{"formula": "Mg2Hg3S4Se", "sg": "R3m", "xc": "GGA-PBEsol", "volume [Å³/atom]": 24.9}
{"formula": "monoclinic ordered Ba0.25Sr0.5Ca0.25Se", "sg": "No. 10", "xc": "PET-MAD-S 1.6+D3(BJ) (machine-learned potential)", "lowest optical phonon at the zone centre (negative if imaginary) [cm⁻¹]": 65.78, "mean lattice thermal conductivity at 300 K [W/(m K)]": 4.862, "mean lattice thermal conductivity at 300 K with a single isotope of each element [W/(m K)]": 4.945}
{"formula": "tetragonal Cu2 Ni1 Si1", "sg": "No. 139", "xc": "GGA-PBEsol", "energy of formation [eV/atom]": -0.24}
{"formula": "KCuCl2", "sg": "R-3m", "xc": "HSE06", "calculated band gap [eV]": 4.77}
{"formula": "rhombohedral I6 Na1 Rb2 Tl1", "sg": "No. 148", "xc": "HSE06", "calculated smallest direct gap [eV]": 1.264}
{"formula": "tetragonal Ag1 Al1 S4 Si1", "sg": "No. 82", "case": "+0.5% biaxial strain in the (001) plane", "xc": "N12", "energy relative to the unstrained cell [meV/atom]": 0.034, "mean in-plane stress, positive in tension [GPa]": 0.199}
{"formula": "RuPt2Li", "sg": "P4/mmm", "xc": "r²SCAN", "resistivity from phonons at 300 K (in the basal plane) [μΩ cm]": 11.45, "resistivity from phonons at 300 K (along c) [μΩ cm]": 35.87, "electron-phonon coupling constant λ": 0.471, "electrons' mean free path at 300 K [nm]": 5.345}
{"formula": "orthorhombic Au2 Pt1 Ti1", "sg": "No. 63", "xc": "SevenNet-0 (machine-learned potential)", "remark": "doubtful: it relaxed to a cell whose proportions differ from the given one's by over 8%", "lowest optical phonon at the zone centre (negative if imaginary) [cm⁻¹]": 18.09}